formula	symmetry	system	method	remark	result
InF	Pbcm	F_{i} defect	the study of a defect in HSE06 (in r2SCAN+rVV10's lattice)	-	defect's donor level by HSE06, below the conduction-band bottom 0.57 eV; defect's acceptor level by HSE06, above the valence-band top 0.33 eV; defect's deepest level by HSE06, from the nearer band edge 0.33 eV
β-Ga2O3	C2/m	Zr on Ga's site	a hydrogen-like model (on r2SCAN's band mass)	a hydrogen-like estimate	defect's donor level by HSE06, below the conduction-band bottom 0.03 eV; defect's deepest level by HSE06, from the nearer band edge 0.03 eV
Y5ScN6	C2/m	Zr_{Y} defect	a hydrogen-like model (on r2SCAN's band mass)	a hydrogen-like estimate	defect's donor level by HSE06, below the conduction-band bottom 0.00 eV; defect's deepest level by HSE06, from the nearer band edge 0.00 eV
SmOF	R-3m	Br on O's site	the study of a defect in HSE06 (with r2SCAN's lattice and size correction)	4f levels left out	defect's donor level by HSE06, below the conduction-band bottom 0.95 eV; defect's acceptor level by HSE06, above the valence-band top 5.51 eV; defect's deepest level by HSE06, from the nearer band edge 0.95 eV